Task: estimate the r²SCAN+rVV10 result for a full inhibitor layer of phenylphosphonic acid (bound by PhPO3H2 + OH* → PC6H6O3* + H2O) on amorphous SiO2 with 4.1 OH per nm² (1.45 nm² cell, 3.4 molecules per nm²) (remark: one patch of a glass that a learned potential made; the slab has a lower form).
Answer: mean length of the O-Si bonds to the surface 1.62 Å, mean Bader charge of a molecule's largest adsorbed fragment -0.84 e and change in the cell's dipole moment from the uninhibited surface (positive if its positive end points outward) 0.44 e Å